DFT results

reaction Ru(dmbd)(CO)3(g) + H2(g) → Ru(s) + 3 C2H4(g) + 3 CO(g), dmbd: 2,3-dimethylbutadiene
functional: CCSD(T) with measured sublimation enthalpies
enthalpy change of the reaction at 298 K: 2.99 eV

reaction MoH2Cp2(g) + 2 NH3(g) → Mo(s) + 4 C2H4(g) + 2 HCN(g)
functional: ωB97M-V with measured sublimation enthalpies
remark: this method missed its lab check
enthalpy change of the reaction at 298 K: 2.92 eV

reaction Ir(EtCp)(chd)(g) + 29/2 O2(g) → Ir(s) + 13 CO2(g) + 11/2 H2(g) + 3 H2O(g), chd: 1,3-cyclohexadiene
functional: ωB97M-V with measured sublimation enthalpies
remark: this method missed its lab check
enthalpy change of the reaction at 298 K: -60.98 eV

the reaction Rh(CH2CHCH2)(CO)2(g) + 2 N2O(g) → Rh(s) + CO2(g) + C2H2(g) + 2 CO(g) + 3/2 H2(g) + 2 N2(g)
functional: ωB97M(2) with measured sublimation enthalpies
remark: the same calculation in ωB97M-V missed its lab check
enthalpy change of the reaction at 298 K: -3.35 eV